First-principles data

DFT (PBEsol) gives MnFe$_{2}$CoPt$_{4}$ (P4/mmm, #123) a magnetic anisotropy field (PBEsol) of -5.40 T, a magnetic hardness parameter κ (PBEsol) of 0.00, a theoretical maximum energy product (PBEsol) of 0 kJ/m³ and a magnetisation μ_0M calculated with the PBEsol functional of 0.55 T.